Relaxed structures from a DFT study of Mg on Ga's site next to Zn on Ga's site in Ga2O3 (C2/m)

They can include metastable forms and reference structures, such as a clean host or a free molecule. Learned potentials proposed many of the starting structures, and made any amorphous part.

A periodic cell (Ga66MgO102Zn, charge -2), relaxed in DD-r2SCAN (26.5% exact exchange):
170
Lattice="-3.3153 -4.5262 -11.2031 -1.3831 -12.0698 5.6015 -10.7797 6.0349 -5.6015" pbc="T T T"
Ga -13.42 -1.505 -15.155
Ga -13.384 1.519 -15.155
O -12.97 -4.516 -13.4
O -12.963 -1.507 -13.392
O -12.949 1.512 -13.391
Ga -10.098 -3.019 -12.855
Ga -10.097 -0.002 -12.863
O -9.112 -4.523 -12.57
O -9.113 -1.511 -12.568
Ga -13.295 -6.026 -12.246
Ga -13.305 -3.012 -12.238
Ga -13.294 0.002 -12.238
O -11.438 -6.002 -11.581
O -5.323 -4.502 -11.565
O -11.426 -3.012 -11.568
O -11.419 -0.003 -11.564
O -13.457 -7.53 -10.845
O -7.368 -5.996 -10.843
O -13.469 -4.511 -10.842
O -7.374 -3.009 -10.844
O -13.463 -1.505 -10.847
Ga -11.571 -10.568 -10.157
Ga -11.581 -7.542 -10.158
Ga -5.498 -6.037 -10.175
Ga -11.585 -4.531 -10.171
Ga -5.492 -3.015 -10.172
Ga -11.59 -1.51 -10.164
Ga -11.584 1.509 -10.165
O -9.756 -7.482 -9.859
O -3.594 -6.015 -9.839
O -9.692 -4.523 -9.842
O -9.688 -1.514 -9.848
O -9.688 1.503 -9.844
Zn -8.684 -9.053 -9.577
Ga -8.714 -6.058 -9.57
Ga -8.706 -3.024 -9.558
Ga -8.706 -0.005 -9.559
O -11.983 -12.088 -9.006
O -11.969 -9.055 -9.01
O -5.812 -7.525 -9.008
O -11.978 -6.018 -9.01
O -5.827 -4.516 -9.018
O -11.912 -3.024 -9.023
O -5.839 -1.509 -9.014
O -11.907 -0.002 -9.019
O -11.889 3.029 -9.03
O -8.255 -12.083 -7.789
O -8.243 -6.033 -7.802
O -8.246 -3.021 -7.797
O -8.254 -0.006 -7.795
O -8.219 -9.056 -7.719
Ga -11.457 -9.053 -7.268
Ga -11.476 -6.036 -7.262
Ga -5.389 -4.524 -7.254
Ga -11.482 -3.022 -7.256
Ga -11.468 3.021 -7.261
Ga -5.38 -13.578 -7.246
Ga -5.406 -10.557 -7.244
Ga -5.4 -7.539 -7.247
Ga -5.395 -1.51 -7.249
Ga -11.496 -0.007 -7.24
O -10.496 -10.57 -6.958
O -4.418 -9.049 -6.954
O -10.491 -7.539 -6.962
O -4.406 -6.03 -6.963
O -10.485 -4.53 -6.975
O -4.403 -3.014 -6.973
O -10.486 -1.519 -6.984
O -10.491 1.504 -6.984
O -10.473 4.532 -6.978
O -4.409 -12.063 -6.95
Ga -8.586 -10.552 -6.664
Ga -8.579 -7.56 -6.663
Ga -8.588 -4.539 -6.65
Ga -8.594 -13.577 -6.642
Ga -2.504 -3.016 -6.636
Ga -8.602 -1.515 -6.644
Ga -8.608 1.501 -6.636
O -6.711 -13.582 -5.958
O -12.791 -9.049 -5.97
O -12.796 -6.042 -5.96
O -6.719 -4.521 -5.969
O -6.729 -1.507 -5.966
O -6.732 1.493 -5.956
O -6.713 -10.581 -5.935
O -6.71 -7.529 -5.942
O -8.752 -6.034 -5.252
O -2.672 -4.521 -5.257
O -8.762 -3.019 -5.251
O -8.759 -12.079 -5.241
O -8.757 -9.06 -5.208
O -2.678 -1.512 -5.235
O -8.776 -0.007 -5.246
O -8.777 3 -5.243
Ga -6.885 -12.066 -4.563
Ga -6.899 -9.054 -4.554
Ga -12.955 -7.538 -4.575
Ga -6.879 -6.039 -4.551
Ga -6.891 -3.021 -4.563
Ga -6.897 -0.004 -4.564
Ga -6.898 3.015 -4.561
O -5 -3.011 -4.273
O -4.976 -15.077 -4.235
O -4.988 -12.067 -4.224
O -5.005 -9.054 -4.243
O -11.061 -7.543 -4.239
O -4.983 -6.031 -4.246
O -11.059 -4.537 -4.239
O -11.071 -1.522 -4.225
O -4.999 -0.007 -4.234
O -11.088 1.518 -4.232
Ga -10.068 -6.041 -3.958
Ga -4 -4.515 -3.951
Ga -10.085 -3.023 -3.954
Ga -10.118 0.004 -3.961
Ga -3.992 -13.568 -3.945
Ga -4.01 -10.55 -3.939
Ga -10.09 -9.058 -3.947
Ga -4.006 -7.548 -3.931
Ga -4.009 -1.515 -3.941
O -7.232 -10.571 -3.398
O -7.244 -7.55 -3.409
O -7.241 -4.519 -3.418
O -7.238 -1.508 -3.414
O -7.246 1.5 -3.411
O -3.456 -4.45 -2.258
O -3.56 -13.572 -2.179
O -3.57 -10.567 -2.176
O -9.644 -9.065 -2.185
O -3.493 -7.614 -2.22
O -9.626 -6.038 -2.193
O -9.639 -3.014 -2.191
O -3.555 -1.499 -2.186
O -3.558 1.504 -2.185
Ga -6.779 -10.559 -1.638
Ga -6.782 -7.532 -1.641
Ga -6.772 -4.531 -1.64
Ga -6.776 -1.513 -1.647
O -5.799 -12.072 -1.352
O -5.804 -9.053 -1.355
O -5.831 -6.035 -1.402
O -11.858 -4.526 -1.357
O -5.789 -3.013 -1.397
Ga -3.9 -12.062 -1.024
Ga -3.895 -9.021 -1.037
Ga -9.972 -7.549 -1.038
Mg -3.88 -6.015 -1.032
Ga -9.962 -4.526 -1.038
Ga -3.874 -3.06 -1.043
Ga -3.896 -0.01 -1.028
O -2.005 -9.089 -0.351
O -8.129 -7.58 -0.362
O -8.12 -4.515 -0.364
O -1.975 -2.952 -0.36
O -1.946 -6.063 -0.3
O -3.984 -4.44 0.308
O -4.062 -10.586 0.37
O -4.05 -7.629 0.395
O -10.135 -6.036 0.353
Ga -2.182 -10.556 1.035
Ga -2.202 -7.533 1.028
Ga -2.226 -4.532 1.023
O -6.395 -9.073 1.381
O -6.431 -6.104 1.356
Ga -5.399 -7.543 1.637
Ga -5.393 -10.566 1.652
O -2.514 -12.069 2.189
O -2.5 -9.063 2.199
O -2.533 -6.04 2.207
Ga -2.067 -12.068 3.951

A periodic cell (Ga66MgO102Zn, net moment 2 μB), relaxed in r2SCAN:
170
Lattice="-3.3555 -4.5596 -11.2827 -1.3864 -12.1589 5.6413 -10.8701 6.0794 -5.6413" pbc="T T T"
Ga -13.524 -1.513 -15.254
Ga -13.536 1.521 -15.25
O -13.045 -4.561 -13.479
O -13.053 -1.519 -13.483
O -13.075 1.516 -13.486
Ga -10.185 -3.039 -12.942
Ga -10.184 -0.002 -12.931
O -9.19 -1.522 -12.65
O -9.194 -4.558 -12.644
Ga -13.406 -6.078 -12.321
Ga -13.401 -3.038 -12.323
Ga -13.402 0.004 -12.318
O -11.516 -6.08 -11.63
O -5.385 -4.559 -11.65
O -11.516 -3.045 -11.629
O -11.518 -0.016 -11.631
O -13.566 -7.591 -10.917
O -7.445 -6.077 -10.939
O -13.568 -4.57 -10.91
O -7.445 -3.046 -10.925
O -13.571 -1.535 -10.916
Ga -11.686 -10.634 -10.215
Ga -11.678 -7.597 -10.226
Ga -5.556 -6.082 -10.248
Ga -11.683 -4.561 -10.232
Ga -5.559 -3.044 -10.242
Ga -11.681 -1.519 -10.23
Ga -11.69 1.535 -10.224
O -9.777 -7.598 -9.882
O -3.646 -6.08 -9.935
O -9.78 -4.559 -9.882
O -9.77 -1.532 -9.9
O -9.76 1.503 -9.901
Ga -8.781 -9.118 -9.62
Ga -8.778 -6.079 -9.642
Ga -8.773 -3.046 -9.619
Ga -8.776 -0.017 -9.617
O -12.042 -12.153 -9.061
O -12.011 -9.103 -9.054
O -5.913 -7.597 -9.081
O -5.909 -4.567 -9.086
O -12.021 -3.052 -9.059
O -5.92 -1.526 -9.083
O -12.029 -0.013 -9.073
O -12.063 2.982 -9.05
O -11.992 -6.076 -9.045
O -8.309 -12.159 -7.85
O -8.347 -6.079 -7.866
O -8.343 -9.101 -7.84
O -8.339 -3.056 -7.836
O -8.31 -0.005 -7.841
Ga -5.436 -10.642 -7.309
Ga -11.594 -9.143 -7.274
Ga -5.421 -7.61 -7.315
Ga -11.613 -6.075 -7.259
Ga -5.417 -4.563 -7.318
Ga -11.592 -3.016 -7.285
Ga -5.444 -1.52 -7.308
Ga -11.566 0.009 -7.302
Ga -11.573 3.031 -7.314
O -10.565 4.563 -7.078
O -4.441 -12.159 -7.02
O -10.568 -10.645 -7.01
O -4.433 -9.131 -7.022
O -4.438 -6.089 -7.028
O -4.445 -3.037 -7.046
O -10.576 -1.516 -7.003
O -10.568 1.518 -6.991
O -10.606 -4.548 -6.863
O -10.624 -7.6 -6.845
Ga -8.667 -13.677 -6.689
Ga -8.66 -10.639 -6.694
Ga -8.637 -7.583 -6.671
Ga -8.619 -4.575 -6.669
Ga -2.539 -3.031 -6.68
Ga -8.663 -1.521 -6.684
Ga -8.668 1.519 -6.68
O -6.776 -13.684 -6.008
O -6.773 -10.646 -6.01
O -12.934 -9.187 -6.02
O -6.746 -7.623 -6.012
O -12.958 -6.008 -6.021
O -6.74 -4.539 -6.009
O -6.776 -1.519 -5.999
O -6.788 1.526 -5.997
O -8.749 -6.074 -5.352
O -8.83 -12.167 -5.285
O -8.808 -9.129 -5.289
O -2.719 -4.582 -5.282
O -8.814 -3.034 -5.279
O -2.79 -1.512 -5.347
O -8.833 0.001 -5.275
O -8.838 3.051 -5.281
Ga -6.948 -12.162 -4.596
Ga -6.926 -9.119 -4.604
Mg -13.144 -7.6 -4.622
Ga -6.932 -6.079 -4.599
Ga -6.926 -3.038 -4.593
Ga -6.953 0.003 -4.59
Ga -6.953 3.049 -4.586
O -11.119 -7.649 -4.362
O -11.158 -4.515 -4.407
O -5.037 -15.198 -4.29
O -5.04 -12.162 -4.279
O -5.029 -9.122 -4.273
O -5.033 -6.083 -4.268
O -5.035 -3.044 -4.255
O -11.156 -1.504 -4.264
O -5.055 0.005 -4.256
O -11.164 1.529 -4.255
Ga -4.046 -13.68 -3.984
Ga -4.048 -10.644 -3.979
Ga -10.111 -9.17 -3.974
Ga -4.042 -7.6 -3.979
Zn -10.055 -6.075 -3.952
Ga -4.038 -4.562 -3.976
Ga -10.133 -2.998 -3.979
Ga -4.047 -1.516 -4.001
Ga -10.167 0.016 -3.969
O -7.308 -10.635 -3.447
O -7.297 -7.6 -3.446
O -7.293 -4.556 -3.438
O -7.303 -1.52 -3.432
O -7.306 1.526 -3.43
O -3.56 -13.676 -2.224
O -3.603 -10.632 -2.208
O -9.696 -9.113 -2.2
O -3.584 -7.596 -2.205
O -3.59 -4.566 -2.199
O -9.701 -3.044 -2.208
O -3.581 -1.516 -2.22
O -3.585 1.526 -2.207
O -9.665 -6.073 -2.127
Ga -6.847 -10.63 -1.671
Ga -6.853 -7.588 -1.667
Ga -6.835 -4.556 -1.663
Ga -6.827 -1.518 -1.662
O -5.857 -12.148 -1.399
O -5.86 -9.108 -1.382
O -5.849 -6.078 -1.373
O -11.937 -4.544 -1.402
O -5.84 -3.037 -1.363
Ga -3.95 -12.169 -1.052
Ga -3.956 -9.112 -1.054
Ga -3.923 -3.037 -1.062
Ga -3.919 0 -1.061
Ga -10.052 -7.586 -1.03
Ga -3.938 -6.079 -1.043
Ga -10.039 -4.564 -1.025
O -2.065 -9.094 -0.362
O -2.037 -6.074 -0.359
O -2.036 -3.037 -0.359
O -8.164 -7.599 -0.337
O -8.153 -4.543 -0.336
O -4.141 -10.61 0.352
O -4.103 -7.588 0.358
O -10.217 -6.068 0.398
O -4.094 -4.556 0.36
Ga -2.28 -10.641 1.023
Ga -2.204 -7.587 1.038
Ga -2.204 -4.554 1.041
O -6.436 -9.109 1.385
O -6.422 -6.075 1.383
Ga -5.457 -10.634 1.667
Ga -5.434 -7.596 1.662
O -2.546 -12.081 2.219
O -2.532 -9.106 2.196
O -2.558 -6.073 2.204
Ga -2.08 -12.141 3.965
Ga -2.084 -9.116 3.975

A periodic cell (Ga66MgO102Zn, charge -1, net moment 1 μB), relaxed in r2SCAN:
170
Lattice="-3.3555 -4.5596 -11.2827 -1.3864 -12.1589 5.6413 -10.8701 6.0794 -5.6413" pbc="T T T"
Ga -13.54 1.519 -15.251
O -13.046 -4.559 -13.483
O -13.06 -1.518 -13.485
O -13.08 1.512 -13.484
Ga -10.182 -3.038 -12.942
Ga -10.186 0.001 -12.928
O -9.193 -4.558 -12.656
O -9.192 -1.519 -12.646
Ga -13.403 -6.084 -12.331
Ga -13.403 -3.041 -12.326
Ga -13.412 0.004 -12.317
O -11.516 -6.076 -11.632
O -5.389 -4.564 -11.646
O -11.519 -3.04 -11.637
O -11.523 -0.016 -11.631
O -13.571 -7.594 -10.918
O -7.449 -6.082 -10.938
O -13.569 -4.566 -10.919
O -7.446 -3.043 -10.922
O -13.58 -1.529 -10.922
Ga -5.559 -6.082 -10.251
Ga -11.69 -10.634 -10.217
Ga -11.688 -7.598 -10.227
Ga -11.683 -4.562 -10.224
Ga -5.56 -3.044 -10.242
Ga -11.686 -1.522 -10.231
Ga -11.694 1.535 -10.224
O -9.782 -7.597 -9.881
O -3.648 -6.084 -9.933
O -9.772 -4.557 -9.918
O -9.772 -1.531 -9.901
O -9.762 1.505 -9.897
Ga -8.786 -9.117 -9.617
Ga -8.782 -6.077 -9.636
Ga -8.774 -3.046 -9.611
Ga -8.779 -0.016 -9.611
O -12.034 -12.157 -9.06
O -12.017 -9.108 -9.054
O -5.908 -7.602 -9.086
O -12.012 -6.085 -9.058
O -5.912 -4.568 -9.087
O -12.035 -3.042 -9.072
O -5.915 -1.522 -9.081
O -12.032 -0.013 -9.074
O -12.074 2.977 -9.049
O -8.31 -6.086 -7.874
O -8.323 -12.153 -7.843
O -8.343 -9.102 -7.838
O -8.306 -3.045 -7.841
O -8.309 -0.005 -7.838
Ga -5.438 -10.646 -7.313
Ga -11.598 -9.134 -7.273
Ga -5.429 -7.611 -7.317
Ga -11.593 -6.057 -7.268
Ga -5.441 -4.563 -7.314
Ga -11.571 -3.037 -7.292
Ga -5.44 -1.519 -7.305
Ga -11.567 0.002 -7.303
Ga -11.575 3.029 -7.316
O -10.569 4.56 -7.073
O -4.444 -12.161 -7.021
O -10.574 -10.64 -7.005
O -4.438 -9.131 -7.025
O -4.45 -6.087 -7.03
O -10.564 -4.552 -7.037
O -4.455 -3.044 -7.041
O -10.572 -1.517 -7.012
O -10.569 1.516 -6.993
O -10.618 -7.6 -6.869
Ga -8.668 -13.676 -6.685
Ga -8.666 -10.635 -6.689
Ga -8.644 -7.575 -6.673
Ga -8.659 -4.574 -6.678
Ga -2.546 -3.031 -6.68
Ga -8.663 -1.528 -6.678
Ga -8.667 1.518 -6.677
O -6.779 -13.679 -6.005
O -6.774 -10.647 -6.01
O -12.938 -9.191 -6.019
O -6.75 -7.629 -6.01
O -12.94 -6.019 -6.025
O -6.758 -4.539 -6.005
O -6.772 -1.511 -5.996
O -6.78 1.526 -5.999
O -8.766 -6.078 -5.354
O -8.832 -12.163 -5.279
O -8.812 -9.133 -5.285
O -2.728 -4.585 -5.281
O -8.83 -3.029 -5.278
O -2.793 -1.521 -5.348
O -8.828 0.005 -5.274
O -8.834 3.047 -5.28
Ga -6.945 -12.163 -4.598
Ga -6.928 -9.12 -4.605
Mg -13.149 -7.595 -4.616
Ga -6.956 -6.076 -4.6
Ga -6.949 -3.038 -4.594
Ga -6.941 0.006 -4.591
Ga -6.94 3.048 -4.588
O -5.044 -15.199 -4.266
O -5.037 -12.162 -4.279
O -5.028 -9.124 -4.277
O -11.131 -7.652 -4.348
O -5.047 -6.083 -4.272
O -11.207 -4.504 -4.289
O -5.046 -3.042 -4.256
O -11.165 -1.504 -4.26
O -5.04 0.014 -4.259
O -11.161 1.522 -4.258
Ga -4.046 -13.682 -3.983
Ga -4.043 -10.645 -3.982
Ga -10.117 -9.162 -3.971
Ga -4.05 -7.597 -3.981
Zn -10.114 -6.044 -3.96
Ga -4.054 -4.561 -3.979
Ga -10.189 -3.048 -3.98
Ga -4.048 -1.517 -4
Ga -10.166 0.003 -3.972
Ga -10.168 3.042 -3.975
O -7.3 -10.636 -3.444
O -7.293 -7.605 -3.444
O -7.298 -4.556 -3.436
O -7.294 -1.513 -3.433
O -7.301 1.528 -3.432
O -3.565 -13.679 -2.222
O -3.594 -10.633 -2.214
O -9.696 -9.116 -2.197
O -3.593 -7.593 -2.209
O -3.602 -4.567 -2.202
O -9.689 -3.034 -2.205
O -3.594 -1.523 -2.217
O -3.592 1.527 -2.198
O -9.659 -6.08 -2.125
Ga -6.833 -10.632 -1.668
Ga -6.848 -7.594 -1.666
Ga -6.847 -4.557 -1.66
Ga -6.83 -1.517 -1.661
O -5.844 -12.149 -1.398
O -5.848 -9.11 -1.38
O -5.855 -6.076 -1.372
O -11.96 -4.547 -1.351
O -5.849 -3.04 -1.361
Ga -10.049 -4.562 -1.05
Ga -3.931 -3.04 -1.059
Ga -3.92 -0.002 -1.059
Ga -3.928 -12.163 -1.042
Ga -3.932 -9.119 -1.048
Ga -10.052 -7.581 -1.034
Ga -3.942 -6.081 -1.044
O -2.053 -9.08 -0.373
O -2.04 -6.068 -0.363
O -2.039 -3.041 -0.361
O -8.157 -7.607 -0.334
O -8.158 -4.547 -0.331
O -4.107 -10.612 0.348
O -4.104 -7.58 0.353
O -10.217 -6.077 0.403
O -4.099 -4.555 0.36
Ga -2.205 -7.598 1.04
Ga -2.203 -4.559 1.037
Ga -2.2 -10.647 1.062
O -6.42 -9.116 1.387
O -6.423 -6.076 1.386
Ga -5.416 -10.634 1.663
Ga -5.428 -7.597 1.664
O -2.611 -12.098 2.231
O -2.594 -9.088 2.206
O -2.564 -6.071 2.201
Ga -2.086 -12.142 3.955
Ga -2.088 -9.12 3.964

A periodic cell (Ga66MgO102Zn, charge -2), relaxed in r2SCAN:
170
Lattice="-3.3555 -4.5596 -11.2827 -1.3864 -12.1589 5.6413 -10.8701 6.0794 -5.6413" pbc="T T T"
Ga -13.543 -1.517 -15.259
Ga -13.507 1.529 -15.26
O -13.078 -4.549 -13.494
O -13.071 -1.518 -13.486
O -13.057 1.523 -13.485
Ga -10.191 -0.002 -12.956
Ga -10.193 -3.041 -12.949
O -9.199 -4.558 -12.662
O -9.199 -1.523 -12.66
Ga -13.414 -6.07 -12.333
Ga -13.423 -3.034 -12.325
Ga -13.413 0.002 -12.325
O -11.541 -6.048 -11.66
O -5.379 -4.538 -11.645
O -11.528 -3.034 -11.648
O -11.522 -0.003 -11.643
O -13.576 -7.586 -10.924
O -7.441 -6.044 -10.923
O -13.588 -4.545 -10.922
O -7.446 -3.032 -10.924
O -13.581 -1.516 -10.925
Ga -11.671 -10.646 -10.228
Ga -11.682 -7.597 -10.229
Ga -5.554 -6.081 -10.245
Ga -11.688 -4.563 -10.242
Ga -5.547 -3.037 -10.243
Ga -11.692 -1.52 -10.235
Ga -11.686 1.52 -10.236
O -9.842 -7.542 -9.926
O -3.635 -6.06 -9.907
O -9.78 -4.557 -9.91
O -9.775 -1.524 -9.916
O -9.776 1.515 -9.912
Zn -8.76 -9.119 -9.642
Ga -8.796 -6.104 -9.637
Ga -8.785 -3.046 -9.625
Ga -8.785 -0.004 -9.624
O -12.095 -12.177 -9.071
O -12.082 -9.121 -9.075
O -5.878 -7.581 -9.073
O -12.091 -6.062 -9.074
O -5.893 -4.549 -9.083
O -12.024 -3.046 -9.086
O -5.905 -1.52 -9.078
O -12.019 -0.002 -9.082
O -12.001 3.052 -9.093
O -8.308 -6.079 -7.858
O -8.311 -3.044 -7.853
O -8.32 -12.171 -7.846
O -8.285 -9.123 -7.778
O -8.319 -0.006 -7.85
Ga -5.431 -13.678 -7.3
Ga -5.457 -10.634 -7.299
Ga -11.556 -9.12 -7.323
Ga -5.45 -7.595 -7.301
Ga -11.573 -6.081 -7.317
Ga -5.439 -4.557 -7.308
Ga -11.58 -3.045 -7.309
Ga -5.446 -1.52 -7.303
Ga -11.593 -0.007 -7.291
Ga -11.566 3.043 -7.313
O -4.452 -12.152 -7.002
O -10.587 -10.648 -7.009
O -4.461 -9.116 -7.007
O -10.581 -7.595 -7.013
O -4.449 -6.074 -7.015
O -10.575 -4.564 -7.026
O -4.446 -3.036 -7.025
O -10.576 -1.53 -7.036
O -10.581 1.515 -7.035
O -10.563 4.565 -7.029
Ga -8.669 -13.677 -6.692
Ga -8.661 -10.629 -6.713
Ga -8.654 -7.616 -6.712
Ga -8.663 -4.573 -6.699
Ga -2.533 -3.039 -6.684
Ga -8.677 -1.527 -6.693
Ga -8.683 1.512 -6.685
O -6.77 -13.682 -5.999
O -6.772 -10.659 -5.976
O -12.897 -9.115 -6.01
O -6.768 -7.585 -5.983
O -12.902 -6.086 -6
O -6.777 -4.555 -6.009
O -6.788 -1.518 -6.006
O -6.791 1.505 -5.996
O -8.834 -12.167 -5.282
O -8.826 -6.079 -5.293
O -2.7 -4.554 -5.296
O -8.837 -3.042 -5.291
O -2.706 -1.523 -5.274
O -8.851 -0.006 -5.285
O -8.851 3.023 -5.282
O -8.832 -9.127 -5.249
Ga -6.944 -12.155 -4.595
Ga -6.958 -9.121 -4.585
Ga -13.06 -7.594 -4.606
Ga -6.936 -6.084 -4.584
Ga -6.95 -3.044 -4.595
Ga -6.955 -0.004 -4.595
Ga -6.957 3.037 -4.592
O -5.02 -15.189 -4.263
O -5.033 -12.157 -4.253
O -5.049 -9.121 -4.272
O -11.151 -7.598 -4.267
O -5.026 -6.076 -4.275
O -11.15 -4.57 -4.266
O -5.043 -3.033 -4.302
O -11.162 -1.533 -4.253
O -5.043 -0.007 -4.263
O -11.179 1.529 -4.26
Ga -4.028 -13.669 -3.971
Ga -4.046 -10.629 -3.966
Ga -10.172 -9.125 -3.972
Ga -4.041 -7.605 -3.955
Ga -10.15 -6.085 -3.983
Ga -4.036 -4.548 -3.974
Ga -10.168 -3.044 -3.98
Ga -4.046 -1.526 -3.967
Ga -10.201 0.004 -3.986
O -7.301 -10.648 -3.423
O -7.313 -7.605 -3.434
O -7.31 -4.553 -3.443
O -7.307 -1.519 -3.439
O -7.315 1.511 -3.435
O -3.481 -4.488 -2.27
O -3.581 -13.673 -2.194
O -3.592 -10.645 -2.192
O -9.712 -9.131 -2.2
O -3.517 -7.666 -2.233
O -9.694 -6.083 -2.208
O -9.706 -3.036 -2.206
O -3.577 -1.511 -2.201
O -3.58 1.515 -2.201
Ga -6.834 -10.636 -1.652
Ga -6.837 -7.586 -1.655
Ga -6.827 -4.567 -1.654
Ga -6.831 -1.525 -1.661
O -5.845 -12.161 -1.364
O -5.851 -9.118 -1.368
O -5.875 -6.08 -1.413
O -11.951 -4.56 -1.368
O -5.837 -3.037 -1.408
Ga -3.907 -3.083 -1.051
Ga -3.932 -12.152 -1.033
Ga -3.927 -9.088 -1.046
Ga -10.051 -7.604 -1.046
Mg -3.912 -6.061 -1.039
Ga -10.04 -4.56 -1.045
Ga -3.928 -0.01 -1.037
O -2.021 -9.153 -0.351
O -8.191 -7.635 -0.362
O -8.182 -4.549 -0.363
O -1.992 -2.978 -0.361
O -1.965 -6.106 -0.303
O -4.019 -4.477 0.31
O -4.094 -10.662 0.369
O -4.082 -7.678 0.393
O -10.213 -6.08 0.354
Ga -2.197 -10.634 1.044
Ga -2.218 -7.589 1.036
Ga -2.243 -4.565 1.03
O -6.442 -9.139 1.392
O -6.475 -6.143 1.368
Ga -5.439 -7.597 1.649
Ga -5.433 -10.643 1.665
O -2.54 -12.158 2.204
O -2.526 -9.13 2.214
O -2.559 -6.084 2.221
Ga -2.077 -12.156 3.977
